low-cristobalite SiO$_2$ (101) facet terminated by single silanols at 4.9/nm², surface O atom (bonded to H and Si, and to Hf of the adsorbate; level with the adsorbate-free surface's top heavy atom) beside the adsorbed product of the step Hf-O-H* + HfCl4 → Hf-O-HfCl3* + HCl (earlier: HfCl4 binds at O-H and loses Cl as HCl, then H2O replaces the grafted group's Cl with OH, releasing HCl (three times)), areal coverage of 0.61 per square nanometer; r2SCAN ΔSCF on r2SCAN+rVV10 geometries (remark: its lab check passed, but had no case like this; the product may have lower forms); core-level O 1s binding energy (from the vacuum level of the adsorbate-free surface, calibrated to one measured line) 539.83 eV; core-level O 1s binding-energy shift (relative to the substrate's own line) 1.86 eV; initial-state part of the O 1s shift (relative to the substrate's own line) 1.72 eV; final-state (screening) part of the O 1s shift (relative to the substrate's own line) 0.14 eV
adsorbate-free Ru (0001) facet, O atom (in CO; bonded to C; one of 2 alike) of reacted Cr(CO)6 (split into C4CrO4 (on Ru) and 2 × CO (on Ru)), areal coverage of 0.99 per square nanometer; RPBE ΔSCF on r2SCAN+rVV10 geometries (remark: its lab check passed, but had no case like this; other products may be lower); core-level O 1s binding energy (from the Fermi level, calibrated to one measured line) 530.27 eV